We ran ωB97X-D3(BJ) on gaseous C6H6 (name: benzene) and found that its Hirshfeld charge per CH group is 0.00 e.